Simulation summary

| crystal | symmetry | method | remark | result | measured |
|---|---|---|---|---|---|
| silver(I) iodate | R3m, #160 | DFT-PBEsol | doubtful: two programs disagree under PBEsol | formation energy -0.24 eV atom⁻¹ | AgIO3 (Pca21): formation enthalpy -171.1 kJ/mol (298 K) |
| CdAlInSeTe3 | P1 | evGW0@r2SCAN | - | calculated E_gap 2.36 eV | - |